First-principles data

With r²SCAN, we obtain for NaMn2Si2 (#139) a mass density of 3.61 g/cm3, a decomposition energy (negative if stable) of 144 meV per atom, a cohesive energy per atom of 3.49 eV/atom and a density of states at the Fermi level of 0.41 per eV per atom.
With r²SCAN, we obtain for EuRh3C (#221) a mass density of 10.71 g/cm3, a decomposition energy (negative if stable) of 24 meV per atom, a cohesive energy per atom of 5.50 eV/atom and a density of states at the Fermi level of 1.37 per eV per atom.
Calculations on antiperovskite Fe3RhN with r²SCAN+rVV10 yield a mass density of 8.43 g/cm3, a decomposition energy (negative if stable) of 28 meV per atom, a cohesive energy per atom of 5.23 eV/atom and a density of states at the Fermi level of 0.61 per eV per atom.
With r²SCAN+rVV10, we obtain for Mg2ZnP2 (#156) a mass density of 3.23 g/cm3 and a cohesive energy per atom of 3.12 eV/atom.
Calculations on CoPd2AuSn4 (P2/m) with r²SCAN yield a mass density of 9.91 g/cm3, a decomposition energy (negative if stable) of 36 meV per atom, a cohesive energy per atom of 3.93 eV/atom and a density of states at the Fermi level of 0.39 per eV per atom.
Calculations on HfIr3B (#221) with PBE yield a mass density of 17.63 g/cm3, a decomposition energy (negative if stable) of 187 meV per atom, a cohesive energy per atom of 7.52 eV/atom and a density of states at the Fermi level of 0.07 per eV per atom.
Calculations on SrV2O6 (#64) with r²SCAN+rVV10 yield a mass density of 3.38 g/cm3, a decomposition energy (negative if stable) of 53 meV per atom and a cohesive energy per atom of 6.03 eV/atom.
With r²SCAN+rVV10, we obtain for TiTeI (R3m) a mass density of 5.63 g/cm3, a decomposition energy (negative if stable) of 7 meV per atom and a cohesive energy per atom of 3.86 eV/atom.